First-principles data

Task: estimate the r²SCAN+rVV10 result for SrMgTe2 (R-3m).
Answer: volume 31 Å3/atom